Computed values

A surface Cu atom (bonded to 9 Cu, and to Si of the adsorbate; level with the adsorbate-free surface's top heavy atom; Cu-Cu 2.48 to 2.55 Å, Cu-adsorbate Si 2.73 Å) beside the adsorbed product of the step SiH2Cl2 → SiH2Cl* + Cl* on uncovered (111) face of copper (coverage 1.14 per nm²) was studied in PBEsol ΔSCF on r2SCAN+rVV10 geometries (remark: its lab check passed, but had no case like this; the product may have lower forms), where its Fermi-referenced Cu 2p3/2 XPS binding energy calibrated to a single measured peak equals 932.62 eV and its Cu 2p3/2 binding energy shift relative to the substrate peak equals -0.19 eV.